DFT results

compound & space group & method & remark & energy per atom referenced to the Pm-ordered phase with 38% unlike pairs [meV per atom] \\
\hline
Ga3AlN4 & Cm & DFT-LDA & doubtful: it includes the strain energy of another functional's geometry & 0.710 \\